Computed values

| compound | symmetry | functional | remark | result |
|---|---|---|---|---|
| BaSrHfPtO6 | Cm | WC | doubtful | hole effective mass (harmonic mean over directions) 1.997 m0 |
| Na3InI2Cl4 | P-1 | PBEsol | doubtful | hole effective mass (harmonic mean over directions) 4.020 m0 |
| ordered CsK0.25Rb0.75Te | P-43m | PBEsol | doubtful | hole effective mass (harmonic mean over directions) 1.929 m0 |
| Na2KPS4 | I-42m | LDA | - | hole effective mass (harmonic mean over directions) 1.295 m0 |
| Mg7S3SeTe3 | R3m | r²SCAN | - | hole effective mass (harmonic mean over directions) 0.545 m0 |
| Mg2AsI | R3m | r²SCAN | doubtful | hole effective mass (harmonic mean over directions) 0.398 m0 |
| Ag2SiSe3 | Cmc21 | r²SCAN | - | hole effective mass (harmonic mean over directions) 0.748 m0 |
| KRhTe2 | R-3m | BEEF-vdW | doubtful | hole effective mass (harmonic mean over directions) 0.635 m0 |
| K2NiBr5 | I4mm | r²SCAN | doubtful | hole effective mass (harmonic mean over directions) 1.085 m0 |
| Ba2SnS4 | Ama2 | PBEsol+D3 | - | hole effective mass (harmonic mean over directions) 0.801 m0 |
| PbSi5C6 | C222 | r²SCAN | - | hole effective mass (harmonic mean over directions) 0.489 m0; Hill-averaged shear modulus GH 165.6 GPa; Young's modulus (Voigt–Reuss–Hill average) 390.1 GPa; Poisson's ratio from the Hill-averaged bulk and shear moduli 0.178; longitudinal acoustic velocity (polycrystalline average) 9.102 km s⁻¹ |
| MgZnHfO4 | Imma | AK13 | doubtful | hole effective mass (harmonic mean over directions) 1.643 m0 |
| CuAl3As2Se2 | P-4m2 | LDA | - | hole effective mass (harmonic mean over directions) 0.335 m0; Hill-averaged shear modulus GH 35.17 GPa; Young's modulus (Voigt–Reuss–Hill average) 91.67 GPa; elastic constant C11 136.0 GPa; elastic constant C12 36.73 GPa |
| AgLiZnTe2 | P3m1 | PBEsol | - | hole effective mass (harmonic mean over directions) 0.280 m0 |
| SrPbBr3Cl | Pmm2 | r²SCAN | doubtful | hole effective mass (harmonic mean over directions) 1.320 m0 |
| ZrSnPtS6 | P3m1 | LDA | - | hole effective mass (harmonic mean over directions) 1.298 m0 |
| ordered Hg0.25Mg0.5Zn0.25Se0.25Te0.75 | Amm2 | r²SCAN | - | hole effective mass (harmonic mean over directions) 0.311 m0; highest Gamma-point phonon wavenumber of the calculated cell 282.2 cm^-1; ΔH_mix relative to HgZn3SeTe3 (Amm2) and HgMg3SeTe3 (Amm2) 26.85 meV per atom |
| K2SnWO6 | Fm-3m | PBEsol | doubtful | hole effective mass (harmonic mean over directions) 1.400 m0 |
| ordered ZnGa1.5Al0.5O4 | R-3m | LDA | - | hole effective mass (harmonic mean over directions) 1.845 m0 |
| RbK2H2F | I4/mmm | LAK | - | hole effective mass (harmonic mean over directions) 1.476 m0 |
| ScIn3Ga2N6 | P3m1 | r²SCAN | - | hole effective mass (harmonic mean over directions) 0.565 m0 |
| Cs2RbAuC4N4 | Cc | HISS+SOC | doubtful | hole effective mass (harmonic mean over directions) 7.652 m0 |
| CaLa2HfO6 | R3 | EV93 | doubtful | hole effective mass (harmonic mean over directions) 2.376 m0 |
| Pb3Cl3I2Br | R3 | rVV10 | - | hole effective mass (harmonic mean over directions) 0.903 m0; Hill-averaged shear modulus GH 7.34 GPa; Young's modulus (Voigt–Reuss–Hill average) 19.40 GPa; highest Gamma-point phonon wavenumber of the calculated cell 153.4 cm^-1; ΔH_mix relative to PbClI (P3m1) and PbClBr (P3m1) 2.419 meV per atom; Poisson's ratio from the Hill-averaged bulk and shear moduli 0.321 |